Relaxed structures from a DFT study of N2O adsorbed on chlorinated rutile TiO2(110), with 2.6 terminal Cl and 2.6 bridging Cl per nm²

They can include metastable forms and reference structures, such as a clean host or a free molecule. Learned potentials proposed many of the starting structures, and made any amorphous part.

A slab (Cl6H12N2O76Ti36), relaxed in r2SCAN+rVV10 with the first 54 atoms held:
132
Lattice="10.9719 0 0 3.3121 10.4601 0 0 0 28" pbc="T T F"
H 0.694 0.504 5
H 3.074 2.247 5
H 5.455 3.991 5
H 7.835 5.734 5
H 10.216 7.477 5
H 12.597 9.221 5
H 6.2 1.511 5.433
O 2.484 1.582 5.391
O 4.865 3.325 5.391
H 8.581 3.255 5.433
H 10.962 4.998 5.433
O 7.245 5.068 5.391
H 2.371 6.741 5.433
O 9.626 6.812 5.391
H 4.751 8.485 5.433
O 12.007 8.555 5.391
H 7.132 10.228 5.433
O 3.415 10.299 5.391
O 6.676 0.872 6.001
O 9.057 2.615 6.001
O 11.438 4.358 6.001
O 2.846 6.102 6.001
O 5.227 7.845 6.001
O 7.608 9.588 6.001
Ti 0 0 7.27
Ti 5.486 0 7.27
O 9.032 0.152 7.27
O 4.321 1.591 7.27
Ti 2.381 1.743 7.27
Ti 7.867 1.743 7.27
O 11.413 1.895 7.27
O 6.701 3.335 7.27
Ti 4.761 3.487 7.27
Ti 10.247 3.487 7.27
O 2.821 3.639 7.27
O 9.082 5.078 7.27
Ti 1.656 5.23 7.27
Ti 7.142 5.23 7.27
O 5.202 5.382 7.27
O 11.463 6.821 7.27
Ti 4.037 6.973 7.27
Ti 9.523 6.973 7.27
O 7.583 7.125 7.27
O 2.871 8.565 7.27
Ti 6.417 8.717 7.27
Ti 11.903 8.717 7.27
O 9.963 8.869 7.27
O 5.252 10.308 7.27
O 6.676 0.872 8.538
O 9.057 2.615 8.538
O 11.438 4.358 8.538
O 2.846 6.102 8.538
O 5.227 7.845 8.538
O 7.608 9.588 8.538
O 2.42 1.744 9.297
O 4.765 3.456 9.295
O 7.165 5.217 9.276
O 9.552 6.972 9.291
O 11.907 8.699 9.281
O 3.34 10.457 9.267
Ti 5.91 4.307 10.446
Ti 13.105 9.568 10.371
O 8.629 0.708 10.528
Ti 1.294 0.925 10.483
O 11 2.452 10.532
Ti 9.072 2.62 10.549
O 7.139 2.75 10.545
O 2.418 4.202 10.539
O 9.504 4.488 10.542
O 4.802 5.946 10.522
Ti 8.363 6.119 10.473
O 11.896 6.247 10.538
O 7.182 7.687 10.529
O 3.298 7.991 10.533
O 9.567 9.436 10.547
Ti 7.612 9.59 10.529
O 5.689 9.731 10.539
Ti 6.699 0.847 10.572
O 4.767 1.008 10.573
Ti 11.464 4.345 10.592
Ti 2.861 6.093 10.551
Ti 5.237 7.831 10.647
Ti 10.681 7.785 10.629
Ti 3.602 2.62 10.732
O 2.383 1.722 11.841
O 4.802 3.5 11.836
O 7.163 5.218 11.773
O 9.528 6.958 11.82
O 11.927 8.723 11.824
O 3.309 10.45 11.763
O 11.466 4.357 12.499
O 2.863 6.09 12.496
O 5.237 7.834 12.54
O 7.615 9.566 12.508
O 6.72 0.869 12.583
O 9.066 2.586 12.565
Ti 7.16 5.225 13.541
Ti 3.336 10.449 13.526
Ti 7.891 1.757 13.692
Ti 11.896 8.731 13.655
O 11.415 1.863 13.817
O 6.751 3.341 13.85
O 9.079 5.066 13.823
O 5.26 5.393 13.803
Ti 3.942 6.898 13.799
O 7.576 7.081 13.828
O 2.896 8.585 13.819
Ti 6.483 8.731 13.813
O 9.995 8.854 13.846
O 5.225 10.274 13.811
O 9.072 0.143 13.868
O 4.345 1.598 13.876
O 2.857 3.599 13.871
Ti 10.4 3.575 13.855
O 11.468 6.848 13.855
Ti 8.69 10.402 13.886
Ti 2.375 1.721 14.04
Ti 4.786 3.509 14.034
Ti 1.7 5.223 13.954
Ti 9.543 6.948 14.026
O 11.476 4.37 15.03
O 2.857 6.117 15.018
O 7.588 9.558 14.999
Cl 9.121 2.64 15.647
Cl 6.682 0.782 15.656
Cl 5.231 7.828 15.666
N 12.162 8.614 16.01
Cl 2.249 1.593 16.245
Cl 4.89 3.681 16.241
Cl 9.436 6.908 16.254
N 12.456 8.003 16.908
O 12.747 7.392 17.855

A slab (Cl6H12N2O76Ti36), relaxed in r2SCAN+rVV10 with the first 54 atoms held:
132
Lattice="10.9719 0 0 3.3121 10.4601 0 0 0 28" pbc="T T F"
H 0.694 0.504 5
H 3.074 2.247 5
H 5.455 3.991 5
H 7.835 5.734 5
H 10.216 7.477 5
H 12.597 9.221 5
H 6.2 1.511 5.433
O 2.484 1.582 5.391
O 4.865 3.325 5.391
H 8.581 3.255 5.433
H 10.962 4.998 5.433
O 7.245 5.068 5.391
H 2.371 6.741 5.433
O 9.626 6.812 5.391
H 4.751 8.485 5.433
O 12.007 8.555 5.391
H 7.132 10.228 5.433
O 3.415 10.299 5.391
O 6.676 0.872 6.001
O 9.057 2.615 6.001
O 11.438 4.358 6.001
O 2.846 6.102 6.001
O 5.227 7.845 6.001
O 7.608 9.588 6.001
Ti 0 0 7.27
Ti 5.486 0 7.27
O 9.032 0.152 7.27
O 4.321 1.591 7.27
Ti 2.381 1.743 7.27
Ti 7.867 1.743 7.27
O 11.413 1.895 7.27
O 6.701 3.335 7.27
Ti 4.761 3.487 7.27
Ti 10.247 3.487 7.27
O 2.821 3.639 7.27
O 9.082 5.078 7.27
Ti 1.656 5.23 7.27
Ti 7.142 5.23 7.27
O 5.202 5.382 7.27
O 11.463 6.821 7.27
Ti 4.037 6.973 7.27
Ti 9.523 6.973 7.27
O 7.583 7.125 7.27
O 2.871 8.565 7.27
Ti 6.417 8.717 7.27
Ti 11.903 8.717 7.27
O 9.963 8.869 7.27
O 5.252 10.308 7.27
O 6.676 0.872 8.538
O 9.057 2.615 8.538
O 11.438 4.358 8.538
O 2.846 6.102 8.538
O 5.227 7.845 8.538
O 7.608 9.588 8.538
O 2.419 1.744 9.297
O 4.765 3.455 9.295
O 7.164 5.216 9.276
O 9.552 6.972 9.291
O 11.907 8.7 9.281
O 3.34 10.457 9.267
Ti 5.91 4.307 10.447
Ti 13.104 9.569 10.371
O 8.629 0.708 10.528
Ti 1.295 0.923 10.484
O 11 2.452 10.533
Ti 9.072 2.62 10.549
O 7.138 2.75 10.546
O 2.418 4.202 10.54
O 9.504 4.488 10.543
O 4.801 5.946 10.523
Ti 8.363 6.119 10.472
O 11.896 6.247 10.539
O 7.182 7.687 10.528
O 3.298 7.991 10.534
O 9.566 9.437 10.547
Ti 7.612 9.588 10.529
O 5.689 9.731 10.54
Ti 6.698 0.848 10.572
O 4.766 1.008 10.573
Ti 11.464 4.344 10.593
Ti 2.86 6.093 10.552
Ti 5.237 7.831 10.647
Ti 10.681 7.784 10.63
Ti 3.601 2.62 10.732
O 2.383 1.722 11.842
O 4.802 3.5 11.837
O 7.163 5.218 11.772
O 9.527 6.959 11.819
O 11.926 8.724 11.825
O 3.308 10.451 11.764
O 11.466 4.358 12.5
O 2.862 6.089 12.496
O 5.238 7.833 12.54
O 7.615 9.565 12.509
O 6.72 0.868 12.583
O 9.066 2.586 12.566
Ti 7.16 5.224 13.541
Ti 3.335 10.449 13.527
Ti 7.891 1.757 13.692
Ti 11.895 8.732 13.655
O 11.415 1.863 13.818
O 6.751 3.341 13.85
O 9.079 5.066 13.824
O 5.26 5.393 13.803
Ti 3.942 6.897 13.799
O 7.576 7.08 13.83
O 2.895 8.585 13.819
Ti 6.482 8.731 13.812
O 9.994 8.854 13.847
O 5.226 10.274 13.811
O 9.072 0.142 13.87
O 4.345 1.597 13.876
O 2.857 3.599 13.872
Ti 10.401 3.573 13.855
O 11.468 6.848 13.857
Ti 8.691 10.4 13.887
Ti 2.376 1.721 14.04
Ti 4.785 3.508 14.034
Ti 1.699 5.225 13.955
Ti 9.542 6.947 14.028
O 11.475 4.369 15.031
O 2.858 6.117 15.019
O 7.589 9.557 14.999
Cl 9.12 2.642 15.647
Cl 6.682 0.783 15.657
Cl 5.231 7.828 15.666
N 12.163 8.612 16.013
Cl 2.25 1.592 16.246
Cl 4.888 3.683 16.24
Cl 9.434 6.911 16.255
N 12.445 7.979 16.901
O 12.724 7.345 17.836
